Task: estimate the LDA result for Sn$_3$Si$_{15}$Ge$_{16}$Sb$_2$ (Cm, No. 8) (close pair) (remark: doubtful: it includes the strain energy of another functional's geometry).
Answer: interaction energy of the pair (negative for attraction) -0.007 eV

Task: estimate the PBEsol result for a Ta$_2$GaAl(110) slab (Pmmm, No. 47) (9.3 Å film).
Answer: work function 4.82 eV

Task: estimate the PBE result for a neutral Sb-on-Te antisite (SbTe) (site 1 of 6) in a sheet of Bi$_3$SbTe$_6$ (20-atom cell).
Answer: height between the outermost atoms 7.650 Å, mean outward shift of the defect site's first shell of neighbours -0.110 Å and largest shift of a host atom 0.132 Å

Task: estimate the PBEsol result for Sc4In2AlGaN8 (Fmm2).
Answer: energy of mixing from Sc2InAlN4 and Sc2InGaN4 in the Pmm2 structure -1.405 meV/atom

Task: estimate the PBEsol result for a neutral Nb vacancy in delta′-NbN (P63/mmc) (36-atom cell).
Answer: mean outward shift of the defect site's first shell of neighbours 0.087 Å and largest shift of a host atom 0.105 Å

Q: What does PBE give for chalcopyrite zinc germanium phosphide?
A: The shear modulus (Hill average) is 47.07 GPa, the Young's modulus (Hill average) is 116.8 GPa, the elastic constant C11 is 117.7 GPa, the elastic constant C12 is 53.99 GPa, the elastic constant C13 is 53.49 GPa and the elastic constant C33 is 118.8 GPa.

Task: estimate the r2SCAN result for 3R-CaSi2 (R-3m) (under -1.2% of biaxial strain in the (0001) plane).
Answer: density of states within about 0.4 eV of the Fermi level 0.166 states/eV per atom

Q: What does PBE+D3(BJ) give for a neutral vacancy on the O sublattice (VO) in monoclinic sodium hydroxide (24-atom cell, from the pure elements) (remark: doubtful: it includes the strain energy of another functional's geometry)?
A: The formation energy is 3.69 eV.